Calculated properties

transition-state theory on r2SCAN+rVV10 gives tricarbonyl(trimethylenemethane)ruthenium adsorbed on a full inhibitor layer of aniline (bound by aniline → aniline*; 3.3 per nm²) on amorphous HfO2 with 6.7 F per nm² (1.19 nm² cell, gas at 10 Pa) (remark: not checked against measurements; one patch of a glass that a learned potential made; the slab has a lower form; with estimated vibrations) a log₁₀ of the equilibrium fractional surface coverage of the undissociated molecule at 250 °C, reactions excluded of -8.6.